First-principles data

optPBE-vdW gives the (110) surface of MgTi4Rh5 (P4/mmm) (8.8 Å film) a D(E) averaged from about 0.2 eV below to about 0.2 eV above EF of 0.647 states/eV per atom.